Simulation summary

With rev-vdW-DF2, we obtain for an ordered monolayer of the alcohol C8H18O (R-OH → RO* + ½ H2, R = octyl) on clean Au(111) single-crystal surface (2-molecule cell, 3.92 molecules/nm²) (remark: without the herringbone reconstruction) a number of gauche dihedrals in the tail chains of 0 per cell, an average number of bonds to the surface of 2 per molecule and an average O(molecule)–Au(surface) bond distance of 2.28 Å.